HSE06 gives NaAlAsH (P6_3mc) (+2% strain along [11-20], no Poisson relaxation) a calculated minimum direct band gap of 3.183 eV.

GGA-PBEsol gives CaRhO6Br (P312) an average volume per atom of 12 Å³ per atom.

GGA-PBEsol predicts that LuNbO4 (Cmc21) has an E_f of -3.1 eV atom⁻¹.

GGA-PBEsol gives Pt2AgZn (P4/mmm) a calculated bandgap energy of 0.0 eV.

GGA-PBEsol gives Na2TeBr3Cl3 (Cm) a frequency of the lowest Γ-point optical mode (negative values denote imaginary frequencies) of -30.79 1/cm, a relative permittivity ε_r (electronic contribution, averaged over directions) of 3.772 and a long-wavelength index of refraction (isotropic average) of 1.942.

GGA-PBEsol gives NaSr2LaSe4 (P2/m) an average volume per atom of 29 Å³ per atom.

HSE06 predicts that RuCuBi2O6 (R3) (at 4 GPa) (remark: not the ground state) has a magnetic moment per atom of 0.3 μB per atom.

r²SCAN predicts that tantalum monosulfide (TaS) (I4_1md) has an average volume per atom of 15 Å³ per atom.

r²SCAN gives W8Al3C (P422) a lattice parameter a of 5.943 Å, a c-axis lattice parameter of 4.885 Å, a theoretical density of 15.05 g/cm3 and a mean nearest-neighbour (NN) spacing of 2.440 Å.

r²SCAN predicts that GdSiO (C2/m) has an average volume per atom of 18 Å³ per atom.

HSE06 predicts that ordered SnZnSe1.5Te0.5 (C2) (remark: doubtful: it relaxed to a cell whose proportions differ from the given one's by over 8%) has an average volume per atom of 28 Å³ per atom.

PET-OMAD-S (machine-learned potential) predicts that ordered Rb0.5K1.5S (P-4m2) (remark: without LO-TO splitting) has a highest optical phonon frequency at Γ of 182 1/cm.

MACE-MPA-0 (machine-learned potential) gives BaIrPdO6 (P312) ((0001) in-plane biaxial strain of -1.6%) an average volume per atom of 16 Å³ per atom.

GGA-PBEsol predicts that BeZnCdS2Se (P2_1) has an average electron effective mass of 0.20 mₑ.

GGA-PBEsol predicts that ScCuSi (P6_3/mmc) has an average volume per atom of 15 Å³ per atom.

r²SCAN predicts that Li2TlNO4 (I-42m) has an average volume per atom of 11 Å³ per atom.

PET-OMat-S (machine-learned potential) predicts that VMoSi4C6 (P3m1) has an E_f of 0.0 eV atom⁻¹.

HSE06 gives Ca4Te3O (Pm-3m) an average volume per atom of 29 Å³ per atom.

GGA-PBEsol predicts that NiAu2In4 (R-3m) (in the PdAu2In4 lattice) has a density of states within about 0.2 eV of the Fermi energy of 0.426 states/eV per atom.

r²SCAN predicts that TlGaF6 (R-3) has a lattice parameter a of 5.109 Å, a c-axis lattice parameter of 14.14 Å, a theoretical density of 6.047 g/cm3 and a mean nearest-neighbour (NN) spacing of 1.926 Å.

r2SCAN+rVV10 gives PbCdSe2 (R3m) an E_f of -0.6 eV atom⁻¹.

r²SCAN gives ordered Mg0.75Hg0.25Se (R-3m) a harmonic average of the effective mass of holes over crystal directions of 0.513 mₑ.

HSE06 predicts that CsRb2Au3Bi2 (R-3m) has a calculated bandgap energy of 1.5 eV.

rVV10 predicts that Zr3PtSe8 (P-3m1) has a c33 of 41.89 GPa, a c44 of 13.14 GPa and a Poisson's ratio (Hill) of 0.241.